With r2SCAN+rVV10, we obtain for the reaction O-ZrCl3* + H → O-ZrCl2* + HCl (ligand's removal by a hydrogen atom; following O-H* + ZrCl4 → O-ZrCl3* + HCl; the grafted Zr is bonded to one O and one OH of the surface) on (101) face of α-cristobalite (SiO₂) bearing 4.9 single silanols (≡Si–OH) per square nanometre (1.63 nm² supercell) (remark: not checked against measurements; no other adsorption site was searched) an E(pre-reaction complex) − E(surface) − E(gas-phase reactant) of -0.04 eV.
Calculations on the reaction NH3(g) → NH2* + H* (dissociative adsorption) at the two atoms of one dimer (bare Ge and bare Ge) on H/Ge(001)-(2×1), H-covered everywhere but the reaction site (2.56 nm² surface cell) with RPBE//r2SCAN+rVV10 (remark: not checked against measurements) yield an adsorption energy before reaction, E(adsorbed) − E(separated) of -0.64 eV and a product energy referenced to the separated reactants of -0.47 eV.
With rev-vdW-DF2//r2SCAN+rVV10, we obtain for the etch step (*Si)SiF3 + HF(g) → *SiH + SiF4(g) (HF breaking the last Si-Si back bond; once the site has reacted with 2 HF) on Si(100)-(2×1):H with one H on each dimer atom (1.18 nm² surface cell) (remark: not checked against measurements) an E_ads of the reactant prior to reaction (more negative = stronger binding) of -0.21 eV, a reaction energy ΔE = E(separated products) − E(separated reactants) of -1.37 eV, a ΔE from separated reactants to adsorbed products, prior to desorption of -1.60 eV and a desorption energy of the volatile product of 0.23 eV.
Calculations on the etch step (*N)2(*NH)Si(NH2) + H2O(g) → (*N)2(*NH)Si(OH) + NH3(g) (H2O replacing NH2) on amorphous Si3N4 with 4.3 NH2 and 4.3 NH per nm² (at the Si that starts bonded to N at 1.71, N at 1.71, N at 1.81 and N at 1.85 Å, whose 1.71 Å bond breaks, 1.16 nm² cell) with RPBE//r2SCAN+rVV10 (remark: not checked against measurements; one patch of a glass that a learned potential made; one site of one small amorphous model; the surface is metastable, as it has a lower form) yield an E_ads = E(surface + reactant) − E(surface) − E(reactant) of -0.14 eV and a rxn energy (sep. reactants → sep. products, best site found) of -0.68 eV.